DFT results

HgMnIO6 (space group C2); r2SCAN meta-GGA; electronic density of states at the Fermi level N(EF): 0.092 per eV per atom
orthorhombic Y4Pd3Ge (space group Pmm2); r2SCAN meta-GGA; Drude plasma frequency: 3.31 eV; vF,rms: 3.79 ×10⁵ m/s; λ × ρ0: 19.3 ×10⁻¹⁶ Ω m²; ħω_p,min: 1.88 eV; Drude plasma energy (maximum over directions): 3.97 eV; ρλ product along the best axis: 13.9 ×10⁻¹⁶ Ω m²
monoclinic Ag2In2SiSe6 (space group Cc); r2SCAN+rVV10; Pugh's ratio B/G: 2.15; P-wave velocity VP: 3.26 km/s; transverse sound velocity: 1.75 km/s; mean sound velocity vm: 1.95 km/s; Debye temp.: 197 K; κ_min: 0.43 W m-1 K-1
trigonal MnPdIrO6 (space group P-31c); r2SCAN+U; 3d-projected electron count per Mn site in the occupied bands: 5.0; occupied Mn 3d band centre relative to EF: -3.31 eV; 4d-projected electron count per Pd site in the occupied bands: 7.9; occupied Pd 4d band centre relative to EF: -4.37 eV; 5d-projected electron count per Ir site in the occupied bands: 6.2; occupied Ir 5d band centre relative to EF: -4.75 eV